{"formula": "CuAl2 (copper dialuminide)", "sg": "I4/mcm", "case": "pair of substitutional titanium (replacing aluminum) and interstitial nitrogen atoms, θ phase, supercell of 96 sites, pair separation 4.54 Å, no common host neighbour, N coordinated by 4 Al", "xc": "PBEsol on rescaled r2SCAN geometries", "remark": "not checked against measurements", "binding energy (positive if they attract) [eV]": 0.085}
{"formula": "reaction Hf(N(CH3)2)3(NH3)(Cp)* → Hf(N(CH3)2)3(Cp)* + NH3* on Hf/N-terminated HfN(100)", "xc": "optB88-vdW//rev-vdW-DF2", "remark": "this method puts whole depositions too far uphill", "reaction energy (each species adsorbed separately) [eV]": -0.50}
{"formula": "α-alumina", "sg": "R-3c", "case": "Ga_Al-Si_Al complex, charge 0, spin 1/2, about C3 symmetry, nucleus: Al with 6 O at 1.83 to 2.00 Å, 3.77 Å from the atom with the most spin, mean of 3 alike", "xc": "PBEsol on HSE06 geometries", "remark": "this charge is never the stable one; the isotropic part lacks core polarization", "isotropic ²⁷Al hyperfine coupling a [MHz]": 10.8, "axial ²⁷Al hyperfine coupling b (A∥ = a + 2b) [MHz]": 0.32}
{"formula": "AlN (aluminum nitride)", "case": "Ce_Al, in the q = +1 charge state", "xc": "r2SCAN + T-matrix", "remark": "not checked against measurements; the defect's scattering is probably a little low; a charged defect's resonance can depend on the cell's size", "lowest resonant phonon-scattering frequency (sharp or broad, from the scattering phase shifts) [THz]": 2.7}
{"formula": "amorphous Hf2Si2O5N2", "case": "reaction Hf-O + H2 → Hf-H + H-O of one molecule with one Hf-O bond, at one 2.11 Å bond picked for a low product, with the attacked Hf bonded to 4 O and 2 N, and the leaving O to 3 Hf at angles of 91° and 122° to the bond, with the molecule beside it, before it reacts", "xc": "r2SCAN+rVV10", "remark": "a learned potential made the glass", "Bader charge of the attacked Hf [e]": 2.51, "Bader charge of the leaving O [e]": -1.32, "Bader charge of the molecule's attacking H [e]": -0.08, "Bader charge of the transferred H [e]": 0.06}
{"formula": "one palladium atom incorporated in MnP-type RhSi at the rhodium lattice site 3.3 Å below the (011) surface terminated by silicon", "case": "indexed with b < a < c", "xc": "rev-vdW-DF2", "remark": "this method missed its lab check on pure metals", "substitution energy (Pd taken from solid Pd, Rh returned to solid Rh) [eV]": 0.37}
{"formula": "Si2N2O (disilicon dinitride oxide)", "sg": "Cmc21", "case": "(010) face, sinoite, lattice a > b > c, 16.5 Å thick slab, 1×1 relaxation cell, cleavage between atomic layers spaced 1.37 Å, both faces N-terminated, Si at a depth of 1.20 Å below the outermost atom", "xc": "r2SCAN", "outward displacement from the bulk site [Å]": 0.06, "lateral displacement from the bulk site [Å]": 0.04, "Bader charge [e]": 3.15, "shortest Si-O distance [Å]": 1.629}
{"formula": "cubic Y2O3", "sg": "Ia-3", "case": "Ge on Y's site next to N on O's site, charge -1, spin 1/2, on the Y site with 6 O at a mean 2.28 Å, about C1 symmetry, nucleus: O with 1 Ge at 1.95 Å and 3 Y at 2.31 to 2.48 Å, 1.95 Å from the atom with the most spin", "xc": "HSE06", "remark": "this charge is never the stable one", "isotropic ¹⁷O hyperfine coupling a [MHz]": -79.2, "axial ¹⁷O hyperfine coupling b (A∥ = a + 2b) [MHz]": -15.1, "quadrupole coupling eQVzz/h of ¹⁷O [MHz]": -4.96, "field-gradient asymmetry η": 0.07, "net spin on the atom (in its Voronoi cell) [electrons]": 0.101, "net s spin on the atom (in its PAW sphere) [electrons]": 0.009}
{"formula": "hydroxylated h-La2O3(0001) with 10.0 OH nm⁻²", "case": "C atom (bonded to H, N and C; one of 2 alike) of intact adsorbed pyridine, adsorbate coverage of 0.83 per nm²", "xc": "r2SCAN ΔSCF on r2SCAN+rVV10 geometries", "remark": "its lab check passed, but had no case like this; one of several forms of this termination; the surface is metastable, as it has a lower form; a little less sure, as it converged slowly", "core-level C 1s binding energy (from the vacuum level of the adsorbate-free surface, calibrated to one measured line) [eV]": 290.23}
{"formula": "Al grain boundary diffusion along the Σ9 (221)[1-10] symmetric tilt boundary in fcc Rh", "xc": "r2SCAN", "remark": "this method missed its lab check", "activation energy including any defect formation (along [1-10]) [eV]": 1.69, "activation energy including any defect formation (along [11-4]) [eV]": 2.27, "activation energy in the easiest direction minus the bulk's [eV]": -1.78, "activation energy in the easiest direction minus the bulk's, plus the segregation energy [eV]": -1.87}
{"formula": "TaN (tantalum nitride)", "sg": "Fm-3m", "case": "freestanding 0.44-nm-thick (100)-oriented thin film, 2 atomic layers thick, [001] transport direction, T = 300 K", "xc": "PBEsol on rescaled r2SCAN geometries", "remark": "not checked against measurements", "ballistic conductance per width [G₀/nm]": 8.94, "ballistic conductance per cross-sectional area [×10¹⁵ S/m²]": 1.58, "ratio to the bulk's ballistic conductance per area": 1.06, "ratio to the bulk's conductivity (at the same constant relaxation time)": 0.871}
{"formula": "HfZrO4", "sg": "Pc", "case": "N on O's site next to Y on Hf's site, polar orthorhombic phase, Hf and Zr in alternate (001) planes, charge +2, on the O site with 2 Zr at 2.04 to 2.16 Å and 1 Hf at 2.13 Å", "xc": "r2SCAN", "Bader charge of O (one atom 3.6 Å from the defect's centre) [e]": -1.35, "Bader charge of O (mean over 2 atoms 3.8 Å from the defect's centre) [e]": -1.33, "Bader charge of O (one atom 4.0 Å from the defect's centre) [e]": -1.34, "Bader charge of O (one atom 4.4 Å from the defect's centre) [e]": -1.33, "Bader charge of O (one atom 4.6 Å from the defect's centre) [e]": -1.33, "Bader charge of Hf (one atom 4.7 Å from the defect's centre) [e]": 2.66}
{"formula": "wz-GaN:Ca,Ge with 4.17% Ca and 4.17% Ge as percentages of all cation sites", "case": "cell and ions relaxed to zero stress, one Ga44Ca2Ge2N48 SQS cell, single ferroelectric domain", "xc": "r2SCAN", "remark": "not checked against measurements", "elastic constant C11 [GPa]": 338, "elastic constant C12 [GPa]": 128, "elastic constant C13 [GPa]": 98, "elastic constant C33 [GPa]": 367, "elastic constant C44 [GPa]": 91}
{"formula": "bare Au(111)", "case": "Cl atom (bonded to 3 Au of the surface) of the adsorbed product of the step MoCl5 → MoCl4* + Cl*, coverage 0.86 per nm²", "xc": "PBEsol ΔSCF on r2SCAN+rVV10 geometries", "remark": "its lab check passed, but had no case like this; the real surface's full reconstruction is left out; the product may have lower forms", "core-level Cl 2p3/2 binding energy (from the Fermi level, calibrated to one measured line) [eV]": 197.53}
{"formula": "NiCl2 adsorbed on Ni(111)", "xc": "r2SCAN+rVV10//rev-vdW-DF2", "remark": "the same calculation in rev-vdW-DF2 missed its lab check", "adsorption energy (negative if bound) [eV]": -3.24, "formation energy (against Ni(s), HCl(g) and H2(g)) [eV]": -2.16}
{"formula": "rutile titanium dioxide", "case": "Co_Ti, charge -1, spin 2, about D2h symmetry, nucleus: Co with 6 O at 1.97 to 2.01 Å, part of the defect and with the most spin", "xc": "r2SCAN on HSE06 geometries", "remark": "not checked against measurements; the ground state is unsure", "quadrupole coupling eQVzz/h of ⁵⁹Co [MHz]": 189}